Computed values

## CdPbO₂, two-dimensional crystal, in-plane strain: -1%, biaxial
PBE+D3 results
remark: doubtful
CBM depth below vacuum: 2.44 eV